crystal	space group	case	method	change in cell volume [%]
WSnO₅	No. 107	at a pressure of 15 GPa	PBEsol	-14.16
GaAl5P3As3	P3m1	at 4 GPa	r2SCAN	-4.356
BiMg₃PAs₂	No. 187	at a pressure of 1.5 GPa	PBEsol	-3.136
SnMgN₂	No. 156	at a pressure of 16 GPa	PBEsol	-9.879
Cu₄Ni₃	No. 139	at a pressure of 12 GPa	PBEsol	-5.351
AlScN₂	No. 123	at a pressure of 9 GPa	PBE	-3.825
LiNaI₆O₁₆	No. 81	at a pressure of 2.5 GPa	PBE	-9.722
In₂SeS	No. 156	at a pressure of 3 GPa	PBE+D3(BJ)	-7.704
Hf4CN3	I4/mmm	at 12 GPa	r2SCAN	-3.888
TiZrBa₂O₆	No. 123	at a pressure of 16 GPa	LDA	-7.176
B₁₂PbSn	No. 123	at a pressure of 12 GPa	PBE	-6.730
Pd3In3Sn2	R3m	at 6 GPa	PBE	-8.824
SrLi4CTe	R3m	at 3 GPa	PBE	-7.734
ScIn2P2As	P-6m2	at 4.5 GPa	PBE+D3(BJ)	-9.787
In₄PAs₃	No. 160	at a pressure of 4 GPa	PBEsol	-5.858
AuScGe	No. 186	at a pressure of 5 GPa	r2SCAN	-4.051